DFT results

When Er2GeO5 [C2/c] is calculated with hybrid DFT (HSE06) (remark: 4f levels left out), the theoretical E_g^dir is 5.72 eV.
When orthorhombic Sc₁₁Ga₂₀MoO₄₈ [F222] is calculated with hybrid DFT (HSE06), the theoretical E_g^dir is 2.09 eV.
We ran hybrid DFT (HSE06) on LiGaSe2 [Pna21] and found that its theoretical E_g^dir is 3.26 eV. Experimentally, LiGaSe2 (Pna21) has a band gap of 3.34 eV (single crystal, 298 K).
When Y6MoO12 [R-3] is calculated with hybrid DFT (HSE06), the theoretical E_g^dir is 3.72 eV.
We ran hybrid DFT (HSE06) on AcAlO3 [Pm-3m] and found that its theoretical E_g^dir is 5.58 eV.
We ran hybrid DFT (HSE06) on monoclinic ordered In₀.₅GaAl₀.₅O₃ [C2/m] and found that its theoretical E_g^dir is 4.11 eV and its theoretical band gap in the presence of spin-orbit coupling is 4.09 eV.
When monoclinic SrWN₃ [C2/c] is calculated with hybrid DFT (HSE06), the theoretical E_g^dir is 2.12 eV and the theoretical band gap in the presence of spin-orbit coupling is 2.10 eV.
When orthorhombic Ga₃SiCN₃ [Pmn2₁] is calculated with hybrid DFT (HSE06), the theoretical E_g^dir is 3.49 eV.
When tetragonal MnIrO₄ [I4₁md] is calculated with hybrid DFT (HSE06), the theoretical E_g^dir is 1.54 eV.
We ran hybrid DFT (HSE06) on monoclinic InSb₃Se₆ [P2₁/m] and found that its theoretical E_g^dir is 0.63 eV.
We ran hybrid DFT (HSE06) on mullite-type Bi₂Fe₄O₉ and found that its theoretical E_g^dir is 3.60 eV, its crystallographic density D_x is 6.36 g cm⁻³ and its formation energy ΔE_cp relative to the most competing phases is -17 meV/atom. When it is measured, the density is 6530 kg/m³. When Bi2Fe4O9 (Pbam) is measured, the smallest direct gap is 2.8 eV (film, optical).
We ran r2SCANh on orthorhombic Y₂TiSnO₇ [Imma] and found that its theoretical E_g^dir is 4.54 eV, its theoretical band gap in the presence of spin-orbit coupling is 4.33 eV, its crystallographic density D_x is 5.68 g cm⁻³ and its formation energy ΔE_cp relative to the most competing phases is 8 meV/atom.